| Formula | Symmetry | System | Functional | Remark | Specific surface energy [J/m²] | measured |
|---|---|---|---|---|---|---|
| eta2-AlCu | - | (100) surface plane, 18.9 Å film | SevenNet-0 (machine-learned potential) | - | 1.1 | - |
| AuCo3 | Pm-3m | (111) surface plane, 4.2 Å film | MACE-MPA-0 (machine-learned potential) | - | 1.4 | - |
| MnP-type NiSi | Pnma | (100) surface, 10.4 Å film | PET-OMat-S (machine-learned potential) | - | 2.0 | - |
| hafnium titanate | Pmn2_1 | (100) surface plane, 3.9 Å film | SevenNet-0 (machine-learned potential) | - | 0.5 | - |
| Fe2PdPt | Pmmm | (110) surface plane, 8.7 Å film | DFT-PBE | doubtful: it includes the strain energy of another functional's geometry | 1.7 | - |
| AuCoSi2 | Pmn2_1 | (100) surface plane, 3.5 Å film | DFT-PBE | - | 1.1 | - |
| AsGaPTl | R3m | (11-20) surface plane, 8.3 Å film | SevenNet-l3i5 (machine-learned potential) | - | 0.4 | - |
| rutile titania | P4_2/mnm | (110) surface plane, 6.5 Å film | PW91 | doubtful: it includes the strain energy of another functional's geometry | 0.3 | TiO2 (rutile, P42/mnm): mean surface energy 2.2 J/m² (anhydrous surface) |
| O6Sr2TiZr | I4/m | (100) surface plane, 11.2 Å film | DFT-PBE | doubtful: it includes the strain energy of another functional's geometry | 1.0 | - |
| MgZn3O4 | Amm2 | (010) surface, 11.7 Å film | CHGNet 0.3.0 (machine-learned potential) | doubtful: the cell's symmetry or starting geometry may have kept it from a lower structure | 2.1 | - |
| molybdenum monoarsenide | P6_3/mmc | (11-20) surface plane, 6.6 Å film | DFT-PBEsol | - | 1.8 | - |
| FeB-type titanium monosilicide | Pnma | (100) surface plane, 9.8 Å film | vdW-DF-cx | doubtful: it includes the strain energy of another functional's geometry | 2.8 | - |
| lautite (CuAsS) | Pnma | (100) surface, 22.5 Å film | PET-OMAD-S (machine-learned potential) | - | 0.4 | - |
| ZrNiSi2 | Pmn21 | (100) surface, 7.7 Å film | DFT (LDA) | doubtful: it includes the strain energy of another functional's geometry | 1.8 | - |
| wurtzite aluminium arsenide | P6_3mc | (10-10) surface plane, 13.8 Å film | LAK | doubtful: it includes the strain energy of another functional's geometry | 0.8 | - |
| As2BaCu2 | I4/mmm | (100) surface plane, 4.2 Å film | rev-vdW-DF2 | doubtful: it includes the strain energy of another functional's geometry | 0.9 | - |
| PtCuSn2 | Pnnm | (010) surface, 10.5 Å film | PET-OMat-S (machine-learned potential) | - | 0.8 | - |
| AgCuAl2 | Cm | (010) surface, 8.9 Å film | DFT-PBE | - | 0.9 | - |
| NiPtSi2Ti2 | P2_1/m | (010) surface plane, 5.6 Å film | MACE-MPA-0 (machine-learned potential) | - | 2.3 | - |
| α-quartz GeO2 | P3121 | (0001) surface, 9.6 Å film | DFT (r2SCAN) | doubtful: it includes the strain energy of another functional's geometry | 0.6 | - |
| CoPt2Ni2 | Imm2 | (010) surface, 7.2 Å film | EAM (force field) | - | 2.4 | - |
| CsCl-type RuSi | Pm-3m | (110) surface, 8.3 Å film | MACE-MPA-0 (machine-learned potential) | - | 1.7 | - |
| fluorite-type In2Pt | - | (111) surface plane, 11.2 Å film | DFT-PBEsol | - | 1.0 | - |
| chalcopyrite copper gallium selenide | - | (110) surface plane, 5.9 Å film | PET-OMAD-S (machine-learned potential) | - | 0.4 | - |
| 4H-copper | - | (0001) surface plane, 14.5 Å film | EAM (force field) | - | 1.2 | Cu (Fm-3m): mean surface energy 1.65 J/m² (solid-vapor) |
| NbP | I41md | (110) surface, 5.9 Å film | DFT-PBEsol | - | 2.5 | - |
| BiSb3SeTe5 | Cm | (010) surface, 6.4 Å film | DFT-PBE | - | 0.3 | - |
| ScAu2 | I4/mmm | (100) surface, 7.0 Å film | DFT-PBE | doubtful: it includes the strain energy of another functional's geometry | 1.8 | - |
| B1 lead sulphide | - | (001) surface plane, 6.0 Å film | DFT-PBE | - | 0.1 | - |
| GePd2Sn | Pmn2_1 | (100) surface plane, 7.1 Å film | PET-MAD-S 1.6 (machine-learned potential) | - | 1.1 | - |
| GaNiTi | P-62m | (10-10) surface plane, 17.4 Å film | DFT (r2SCAN) | doubtful: it includes the strain energy of another functional's geometry | 2.4 | - |
| Al4CuW | Cmme | (110) surface plane, 4.5 Å film | DFT-PBEsol | - | 1.5 | - |